First-principles data

Task: estimate the TPSSh result for Al2GaS3 (C2/m).
Answer: calculated bandgap 2.45 eV

Q: What does GGA-PBEsol give for a germanium atom occupying an indium lattice site in BaCa2Mg2In2 (No. 166) (on 1 of 8 sublattice sites)?
A: The ΔE_sub is -0.44 eV.

Q: What does r2SCAN+rVV10 give for a lead atom occupying an antimony lattice site in Yb4Rh7Sb6 (No. 229) (on 1 of 24 sublattice sites)?
A: The density of states within about 0.4 eV of the Fermi energy is 3.638 states/eV per atom.

Q: What does MS0 give for a mercury atom occupying a gold lattice site in ordered Mg1.5Zn0.5Au (No. 123) (on 1 of 16 sublattice sites)?
A: The density of states within about 0.4 eV of the Fermi energy is 0.289 states/eV per atom.